1. tetragonal Ni$_4$Pt$_5$ in No. 139: r²SCAN real part of the relative permittivity at 633 nm -19, dielectric loss factor ε″ at 633 nm wavelength 26
2. tetragonal Cu$_{12}$Au$_3$Zn in No. 123: r²SCAN real part of the relative permittivity at 633 nm -11, dielectric loss factor ε″ at 633 nm wavelength 7.1
3. hexagonal Zr$_3$Se$_4$ in No. 176: r2SCAN+rVV10 real part of the relative permittivity at 633 nm 1.8, dielectric loss factor ε″ at 633 nm wavelength 5.6
4. tetragonal NbRhCu in No. 107: r²SCAN real part of the relative permittivity at 633 nm 17, dielectric loss factor ε″ at 633 nm wavelength 21
5. orthorhombic PdPt$_6$Ag in No. 38: r²SCAN real part of the relative permittivity at 633 nm -16, dielectric loss factor ε″ at 633 nm wavelength 18
6. tetragonal Mg$_6$ZnSn in No. 123: r²SCAN real part of the relative permittivity at 633 nm -22, dielectric loss factor ε″ at 633 nm wavelength 19
7. tetragonal Sr$_2$Ag$_4$In$_3$Sn in No. 115: r²SCAN real part of the relative permittivity at 633 nm -14, dielectric loss factor ε″ at 633 nm wavelength 12
8. L12 Ni3Pd in Pm-3m: r²SCAN real part of the relative permittivity at 633 nm -18, dielectric loss factor ε″ at 633 nm wavelength 22